Computed values

OSY(110) surface (Cmce, no. 64), 10.2 Å thin film; HSE06; theoretical electronic band gap 2.8 eV
KBr3 (P-1), (001) surface, 21.0 Å film; WC; theoretical electronic band gap 1.6 eV